We ran HSE06 on neutral Vac_Ag in La3Pt7Ag2 (C2/m) (36-site supercell) and found that its DOS within ~0.4 eV of EF is 0.411 states/eV per atom.

When a neutral Rh-on-Ca antisite in Ca2Rh3P (R-3m) (24-atom cell) is calculated with MN15-L, the DOS within ~0.4 eV of EF is 0.622 states/eV per atom.

When Pd2Al (Pnma) is calculated with vdW-DF3-opt2, the DOS within ~0.4 eV of EF is 0.355 states/eV per atom.

We ran AM05 on a neutral In-on-Yb antisite in YbCu4In (F-43m) (24-atom cell) and found that its DOS within ~0.4 eV of EF is 0.408 states/eV per atom.

When Ca2Ag4Al5 (Fmmm) is calculated with PBEsol, the DOS within ~0.4 eV of EF is 0.316 states/eV per atom.

We ran PBEsol on Ba2Ir3AgSn4 (P-4m2) and found that its DOS within ~0.4 eV of EF is 0.684 states/eV per atom.

We ran PBEsol on neutral Ti_Nb (site 1 of 2) in HfNb2TiO8 (Pmm2) (24-site supercell) and found that its DOS within ~0.4 eV of EF is 0.232 states/eV per atom.

When neutral Vac_Ti in MgTiPd (P4/nmm) (54-site supercell) is calculated with HSE06, the DOS within ~0.4 eV of EF is 0.460 states/eV per atom.

We ran HISS on Sc substituting for Ti (site 2 of 2) in Ti4SnC2P (P-6m2) (1 in 16) and found that its DOS within ~0.4 eV of EF is 0.262 states/eV per atom.

We ran PBEsol on Ir_Pt (4-fold site) in Ba2Pt3AuGa4 (P-4m2) (1 of 12 replaced) and found that its DOS within ~0.4 eV of EF is 0.552 states/eV per atom.

When Mn_Ni (site 1 of 2) in HfMoNi6 (P-6m2) (1 of 18 replaced) is calculated with HSE06, the DOS within ~0.4 eV of EF is 0.430 states/eV per atom.

When Cr_Mn in MnIr2Co (P4/mmm) (1 of 8 replaced) is calculated with r²SCAN+rVV10 (remark: doubtful: the run may have ended in a false, metastable or unconverged electronic or spin state), the DOS within ~0.4 eV of EF is 1.010 states/eV per atom, the DOS spin polarization near EF is 14.61 %, the total spin moment ms of the cell is 40.28 μ_B and the largest atomic spin magnetic moment is 3.452 μ_B.

When Mg6VFeO8 (P4/mmm) is calculated with LDA, the DOS within ~0.4 eV of EF is 0.300 states/eV per atom, the DOS spin polarization near EF is -14.39 % and the largest atomic spin magnetic moment is 3.329 μ_B.

We ran MS-PBEl on B2 PdCu (Pm-3m) and found that its DOS within ~0.4 eV of EF is 1.113 states/eV per atom.

We ran r²SCAN+SOC on BaCaLa (P4/nmm) and found that its DOS within ~0.4 eV of EF is 1.435 states/eV per atom.

When ScCuIn (P6_3/mmc) is calculated with r²SCAN+SOC, the DOS within ~0.4 eV of EF is 0.650 states/eV per atom.

We ran optB88-vdW on W2GeSi3 (P21/m) and found that its DOS within ~0.4 eV of EF is 0.151 states/eV per atom.

We ran r2SCAN on a neutral Ta-on-Nb antisite in Ta5NbC6 (P-3m1) (48-atom cell) and found that its DOS within ~0.4 eV of EF is 0.287 states/eV per atom.

We ran MS0 on neutral Vac_Al in MgGa6Al (P4/mmm) (32-site supercell) and found that its DOS within ~0.4 eV of EF is 0.367 states/eV per atom.

When neutral Vac_Ti in TiAl6 (C2/m) (56-site supercell) is calculated with r2SCAN, the DOS within ~0.4 eV of EF is 0.560 states/eV per atom.

We ran optPBE-vdW on W3MoC4 (P-6m2) and found that its DOS within ~0.4 eV of EF is 0.184 states/eV per atom.

When Te_Se (3-fold site) in ScSe5 (Cmcm) (1 of 30 replaced) is calculated with HSE06+D3(BJ) (remark: doubtful), the DOS within ~0.4 eV of EF is 0.178 states/eV per atom.

We ran LDA on Ba2Sr7 (P-3m1) and found that its DOS within ~0.4 eV of EF is 1.092 states/eV per atom.

We ran r²SCAN+rVV10+SOC on neutral Pd_Mo (next to 1 Mo and 11 Pd) in Mo3Pd13 (Amm2) (32-site supercell) and found that its DOS within ~0.4 eV of EF is 0.916 states/eV per atom.

When neutral Vac_Mg (site 2 of 4) in Mg9In2Sn (P4/mmm) (24-site supercell) is calculated with HSE03, the DOS within ~0.4 eV of EF is 0.380 states/eV per atom.

When Ir_Ti in hexagonal TiB2 (1 of 8 replaced) is calculated with MS1, the DOS within ~0.4 eV of EF is 0.227 states/eV per atom.

When Sr2RuRhGe2 (P-4m2) is calculated with HISS, the DOS within ~0.4 eV of EF is 0.418 states/eV per atom.

When Nb substituting for Fe in FeSn2 (I4/mcm) (12.5% Nb) is calculated with r2SCAN (remark: not the ground state), the DOS within ~0.4 eV of EF is 0.535 states/eV per atom, the DOS spin polarization near EF is -22.02 %, the total spin moment ms of the cell is 14.9 μ_B and the largest atomic spin magnetic moment is 2.612 μ_B.

When neutral Pt_Nb (site 2 of 6) in Nb14RuPt (Cmmm) (32-site supercell) is calculated with PBEsol, the DOS within ~0.4 eV of EF is 0.817 states/eV per atom.

We ran r²SCAN+SOC on neutral Vac_Ta (14-fold site) in Ta3Ni2 (I4/mmm) (25-site supercell) and found that its DOS within ~0.4 eV of EF is 0.765 states/eV per atom.

When Cd_Ag (next to 12 Ag) in Ag3Cu2 (P4/mmm) (1 of 24 replaced) is calculated with r²SCAN+rVV10, the DOS within ~0.4 eV of EF is 0.268 states/eV per atom.

When Pt_Ni (next to 4 Ni and 8 Zn) in FeNi4Zn3 (P4/mmm) (25% Pt substitution) is calculated with WC, the DOS within ~0.4 eV of EF is 0.537 states/eV per atom, the DOS spin polarization near EF is -39.43 %, the total spin moment ms of the cell is 3.694 μ_B and the largest atomic spin magnetic moment is 2.942 μ_B.